Within MACE-MPA-0 (machine-learned potential), orthorhombic SbAlBP3 (Imm2) (remark: doubtful: it relaxed to a cell whose proportions differ from the given one's by over 8%; without LO-TO splitting) is found to have a highest Γ-point phonon frequency of 487 1/cm.

Within SevenNet-0 (machine-learned potential), tetragonal K2VFCl4 (P4/mmm) (remark: without LO-TO splitting) is found to have a highest Γ-point phonon frequency of 311 1/cm.

tetragonal IrPt8 (I4/mmm) was studied in PBEsol (remark: without LO-TO splitting), where its highest Γ-point phonon frequency equals 173 1/cm.

Li2ReSe3 (R-3c) was studied in MACE-MPA-0 (machine-learned potential) (remark: without LO-TO splitting), where its highest Γ-point phonon frequency equals 370 1/cm.

Within MACE-MPA-0 (machine-learned potential), Ir5Ni (Amm2) (remark: without LO-TO splitting) is found to have a highest Γ-point phonon frequency of 192 1/cm.

Within PET-OMat-S (machine-learned potential), trigonal In4NAsSb2 (P3m1) (remark: without LO-TO splitting) is found to have a highest Γ-point phonon frequency of 459 1/cm.

tetragonal Pt2AgCu3 (P4/mmm) was studied in HSE06 (remark: without LO-TO splitting), where its highest Γ-point phonon frequency equals 222 1/cm.

rhombohedral Cs2FeSe2O6 (R-3m) was studied in MACE-MPA-0 (machine-learned potential) (remark: without LO-TO splitting), where its highest Γ-point phonon frequency equals 741 1/cm.

tetragonal SrGeS2 (P4/mmm) was studied in PBEsol (remark: without LO-TO splitting), where its highest Γ-point phonon frequency equals 288 1/cm.

MgHf5 (P-62m) was studied in PBEsol (remark: without LO-TO splitting), where its highest Γ-point phonon frequency equals 260 1/cm.

cubic MgTaPt2 (Fm-3m) was studied in PBEsol (remark: without LO-TO splitting), where its highest Γ-point phonon frequency equals 288 1/cm.

monoclinic TiV3Co4Si4 (Pm) was studied in PET-OMat-S (machine-learned potential) (remark: without LO-TO splitting), where its highest Γ-point phonon frequency equals 453 1/cm.

Within GFN1-xTB (tight binding), Pb4MgSe4Te (R3m) (remark: without LO-TO splitting) is found to have a highest Γ-point phonon frequency of 229 1/cm.

Within PBEsol, tetragonal Zn2GaPN4 (I-4) (remark: without LO-TO splitting) is found to have a highest Γ-point phonon frequency of 865 1/cm.

orthorhombic Sr4MgZn3Ge4 (Imm2) was studied in SevenNet-0 (machine-learned potential) (remark: without LO-TO splitting), where its highest Γ-point phonon frequency equals 251 1/cm.

orthorhombic CrCo5 (Cmmm) was studied in MACE-MPA-0 (machine-learned potential) (remark: without LO-TO splitting), where its highest Γ-point phonon frequency equals 226 1/cm.

InAl3PSb3 (Pmm2) was studied in r2SCAN (remark: without LO-TO splitting), where its highest Γ-point phonon frequency equals 373 1/cm.

Within r2SCAN, tetragonal Mn2FeRh2CoAl2 (P-4m2) (remark: doubtful: the run may have ended in a false, metastable or unconverged electronic or spin state; without LO-TO splitting) is found to have a highest Γ-point phonon frequency of 333 1/cm.

MnFe3 (Pmmn) was studied in SevenNet-0 (machine-learned potential) (remark: without LO-TO splitting), where its highest Γ-point phonon frequency equals 269 1/cm.

tetragonal HfZrSi2 (P4/mmm) was studied in r2SCAN (remark: without LO-TO splitting), where its highest Γ-point phonon frequency equals 355 1/cm.

Within MACE-MPA-0 (machine-learned potential), Y3Pt3Sn (Cmcm) (remark: without LO-TO splitting) is found to have a highest Γ-point phonon frequency of 162 1/cm.

Within SevenNet-l3i5 (machine-learned potential), orthorhombic HgMgSeTe (Pmn2_1) (remark: without LO-TO splitting) is found to have a highest Γ-point phonon frequency of 266 1/cm.

tetragonal FeAgCu2 (I-4m2) was studied in MACE-MPA-0 (machine-learned potential) (remark: without LO-TO splitting), where its highest Γ-point phonon frequency equals 214 1/cm.

cubic MnNi2Li (Fm-3m) was studied in PBEsol (remark: without LO-TO splitting), where its highest Γ-point phonon frequency equals 487 1/cm.